- amorphous InGaZnO4, Ga atom (neighbours O at 1.82, 1.85, 1.86 and 1.88 Å; nearest metal Ga at 2.85 Å; 4.36 Å from the defect) at an O vacancy (charge +1; the missing O was bonded to 1 In, 1 Ga and 1 Zn; nearest metals Ga at 1.8 Å, In at 2.1 Å, Zn at 2.7 Å, Zn at 3.0 Å and Ga at 3.4 Å): LAK on r2SCAN geometries (remark: a learned potential made the glass; this form is never the stable one in HSE06) s-like net spin within the atom's PAW radius 0.004 electrons, p-electron spin moment of the atom within its PAW sphere 0.004 electrons, spin-up minus spin-down d occupation in the atom's PAW sphere 0.002 electrons
- amorphous In-Ga-Zn-O (In:Ga:Zn = 1:4:1), Ga atom (neighbours O at 1.85, 1.88, 1.89 and 1.96 Å; nearest metal Ga at 2.93 Å; 5.03 Å from the defect) at an O vacancy holding two H (charge +1; as H2; the missing O was bonded to 3 Ga; nearest metals Ga at 1.9 Å, Ga at 2.4 Å, Ga at 2.8 Å, Ga at 3.0 Å and Ga at 3.2 Å): r²SCAN (remark: a learned potential made the glass; this form is never the stable one in HSE06) s-like net spin within the atom's PAW radius 0.003 electrons, p-electron spin moment of the atom within its PAW sphere 0.002 electrons, spin-up minus spin-down d occupation in the atom's PAW sphere 0.000 electrons
- amorphous In-Ga-Zn oxide (In:Ga:Zn = 3:2:1), O atom (neighbours Zn at 2.03 Å (which has 5 O), In at 2.13 Å (5 O), In at 2.17 Å (5 O), In at 2.19 Å (4 O); 2.76 Å from the defect) at an O vacancy (charge +1; the missing O was bonded to 3 In and 1 Ga; nearest metals In at 1.9 Å, In at 2.3 Å, In at 2.5 Å, Ga at 2.8 Å and In at 3.8 Å): r²SCAN (remark: a learned potential made the glass; it may ionize in a larger cell; this form is never the stable one in HSE06) s-like net spin within the atom's PAW radius 0.012 electrons, p-electron spin moment of the atom within its PAW sphere 0.065 electrons
- amorphous In-Ga-Zn-O (In:Ga:Zn = 1:2:1), O atom (neighbours Ga at 1.79 Å (which has 3 O), Ga at 1.84 Å (4 O), Ga at 2.01 Å (5 O); 2.57 Å from the defect) at an O vacancy (charge +1; the missing O was bonded to 2 Ga and 1 Zn; nearest metals Ga at 1.9 Å, Zn at 1.9 Å, Ga at 1.9 Å, Ga at 3.1 Å and Ga at 3.3 Å): LAK on r2SCAN geometries (remark: a learned potential made the glass; the structure isn't a minimum in HSE06; this form is never the stable one in HSE06) s-like net spin within the atom's PAW radius 0.004 electrons, p-electron spin moment of the atom within its PAW sphere 0.066 electrons
- amorphous In-Ga oxide (In:Ga = 1:2), In atom (neighbours O at 2.08, 2.09, 2.14, 2.17, 2.21 and 2.34 Å; nearest metal Ga at 2.85 Å; 5.03 Å from the defect) at an O vacancy (charge +1; the missing O was bonded to 1 In and 3 Ga; nearest metals Ga at 1.8 Å, Ga at 1.8 Å, Ga at 2.3 Å, In at 2.8 Å and Ga at 3.1 Å): r²SCAN (remark: a learned potential made the glass; this form is never the stable one in HSE06) s-like net spin within the atom's PAW radius 0.004 electrons, p-electron spin moment of the atom within its PAW sphere 0.001 electrons, spin-up minus spin-down d occupation in the atom's PAW sphere 0.001 electrons
- amorphous indium zinc oxide with an atomic In:Zn ratio of 1:2, Zn atom (neighbours O at 1.94, 1.98, 2.00 and 2.05 Å; H at 1.77 Å; nearest metal Zn at 2.71 Å; 1.77 Å from the defect) at interstitial H (charge 0; as H on metal; nearest metals Zn at 1.8 Å, Zn at 1.8 Å, Zn at 1.9 Å, Zn at 2.8 Å and In at 3.2 Å): HSE06 on r2SCAN geometries (remark: a learned potential made the glass; this form is never the stable one in HSE06) s-like net spin within the atom's PAW radius -0.007 electrons, p-electron spin moment of the atom within its PAW sphere -0.001 electrons, spin-up minus spin-down d occupation in the atom's PAW sphere 0.058 electrons
- amorphous In-Ga-Zn-O (In:Ga:Zn = 1:3:6), In atom (neighbours O at 2.03, 2.05, 2.09 and 2.17 Å; nearest metal Zn at 3.01 Å; 3.83 Å from the defect) at an O vacancy (charge +1; the missing O was bonded to 1 In, 1 Ga and 1 Zn; nearest metals In at 2.1 Å, Ga at 2.2 Å, Zn at 2.4 Å, Zn at 3.2 Å and Ga at 3.2 Å): LAK on r2SCAN geometries (remark: a learned potential made the glass; it may ionize in a larger cell; this form is never the stable one in HSE06) s-like net spin within the atom's PAW radius 0.006 electrons, p-electron spin moment of the atom within its PAW sphere 0.002 electrons, spin-up minus spin-down d occupation in the atom's PAW sphere 0.000 electrons
- amorphous In-Ga-Zn-O (In:Ga:Zn = 5:1:6), In atom (neighbours O at 2.01, 2.09, 2.12 and 2.18 Å; nearest metal Zn at 2.92 Å; 2.03 Å from the defect) at an O vacancy (charge +1; the missing O was bonded to 2 In, 1 Ga and 1 Zn; nearest metals Ga at 1.8 Å, In at 2.0 Å, Zn at 2.4 Å, In at 2.7 Å and In at 3.6 Å): r²SCAN (remark: a learned potential made the glass; this form is never the stable one in HSE06) s-like net spin within the atom's PAW radius 0.023 electrons, p-electron spin moment of the atom within its PAW sphere 0.028 electrons, spin-up minus spin-down d occupation in the atom's PAW sphere 0.017 electrons